First-principles data

hexagonal Ta2IrGa3 (space group P63/mmc, no. 194), neutral missing iridium atom, 36 atoms per supercell, pure elements as reference / PET-OMAD-S (machine-learned potential) / E_f: 1.7 eV
monoclinic HfTeSe4 (space group C2/m, no. 12), neutral missing tellurium atom, 36 atoms per supercell, pure elements as reference / r2SCAN+D3(BJ) (remark: doubtful: the cell, or its vacuum, may be too small for this result) / E_f: 1.4 eV
orthorhombic Na2NiCrF7 (space group Imma, no. 74), neutral missing fluorine atom (next to 1 Cr and 1 Ni), 44 atoms per supercell, pure elements as reference / r2SCAN (remark: not the ground state) / E_f: 5.5 eV
trigonal tin ditelluride (space group P-3m1, no. 164), neutral tin on the tellurium site, Te-rich environment, 27 atoms per supercell / MS2 (remark: doubtful: it includes the strain energy of another functional's geometry) / E_f: 0.7 eV
tetragonal Rb2CaCl2I2 (space group I4/mmm, no. 139), neutral rubidium self-interstitial, 35 atoms per supercell, pure elements as reference / vdW-DF3-opt2 (remark: doubtful: it includes the strain energy of another functional's geometry) / E_f: 1.3 eV
trigonal SrCaAg2As2 (space group P-3m1, no. 164), neutral silver on the arsenic site, 24 atoms per supercell, pure elements as reference / r2SCAN+D4 (remark: doubtful) / E_f: 2.6 eV
rhombohedral Mn2Cr3GaS8 (space group R-3m, no. 166), neutral missing chromium atom, 28 atoms per supercell, pure elements as reference / r2SCAN (remark: doubtful: it includes the strain energy of another functional's geometry) / E_f: 5.0 eV
trigonal Ge3Si7C2 (space group P3m1, no. 156), neutral missing germanium atom (next to 4 Si), 48 atoms per supercell, pure elements as reference / LDA (remark: doubtful: it includes the strain energy of another functional's geometry) / E_f: 1.5 eV
monoclinic SiGe (space group P21/m, no. 11), neutral missing silicon atom (next to 2 Ge and 2 Si), Ge-rich environment, 48 atoms per supercell / PET-OMat-S (machine-learned potential) / E_f: 2.2 eV
tetragonal Ru6CoAg (space group P4/mmm, no. 123), neutral missing cobalt atom, 32 atoms per supercell, pure elements as reference / HSE06 (remark: doubtful: it includes the strain energy of another functional's geometry) / E_f: 2.7 eV
orthorhombic K2FeC4O4 (space group Fddd, no. 70), neutral carbon self-interstitial, 44 atoms per supercell, pure elements as reference / PBEsol / E_f: 2.5 eV
orthorhombic V6MnRu (space group Amm2, no. 38), neutral vanadium on the manganese site, 32 atoms per supercell, pure elements as reference / r2SCAN / E_f: 0.1 eV
trigonal Zn2SeTe (space group P3m1, no. 156), neutral tellurium on the zinc site (next to 3 Se and 1 Te), 36 atoms per supercell, pure elements as reference / r2SCAN / E_f: 3.5 eV
rhombohedral MgCdZn4S6 (space group R3m, no. 160), neutral missing cadmium atom, 48 atoms per supercell, pure elements as reference / PBEsol (remark: doubtful) / E_f: 3.5 eV
hexagonal AuCu5 (space group P-62m, no. 189), neutral missing copper atom (next to 3 Au and 9 Cu), Cu-rich environment, 36 atoms per supercell / r2SCAN+D3(BJ) (remark: doubtful) / E_f: 0.9 eV
monoclinic SnSi6 (space group C2/m, no. 12), neutral hydrogen interstitial defect, Si-rich environment, 42 atoms per supercell / SCAN+rVV10 (remark: doubtful: it includes the strain energy of another functional's geometry) / E_f: 1.5 eV
rhombohedral GaAlAsSb (space group R3m, no. 160), neutral antimony self-interstitial, 32 atoms per supercell, pure elements as reference / PBEsol (remark: doubtful) / E_f: 2.6 eV
MoPt3 (space group P4/mmm), neutral Pt-on-Mo antisite, 36-atom cell, Mo-rich / r2SCAN+SOC (remark: doubtful: it includes the strain energy of another functional's geometry) / E_f: 1.0 eV
rhombohedral Rh3Bi2S2 (space group R-3m, no. 166), neutral missing rhodium atom, 28 atoms per supercell, pure elements as reference / WC (remark: doubtful: it includes the strain energy of another functional's geometry) / E_f: 0.3 eV
orthorhombic WMoRu4Ir2 (space group Amm2, no. 38), neutral ruthenium on the iridium site, 32 atoms per supercell, pure elements as reference / PET-OMat-S (machine-learned potential) / E_f: 0.6 eV
Ca3Pt6B2Si (space group C2/m), neutral Ca vacancy (20-fold site), 36-atom cell, from the pure elements / PBEsol / E_f: 2.3 eV
orthorhombic Si5GeSn4 (space group Imm2, no. 44), neutral missing tin atom (site 3 of 4), 30 atoms per supercell, pure elements as reference / LDA (remark: doubtful: it includes the strain energy of another functional's geometry) / E_f: 3.5 eV
tetragonal Cs2NiCl5 (space group I4mm, no. 107), neutral missing cesium atom, 32 atoms per supercell, pure elements as reference / N12 (remark: doubtful: it includes the strain energy of another functional's geometry) / E_f: 4.6 eV
monoclinic Sr2HfTiO6 (space group C2/m, no. 12), neutral fluorine interstitial defect, 30 atoms per supercell, pure elements as reference / r2SCAN / E_f: -0.3 eV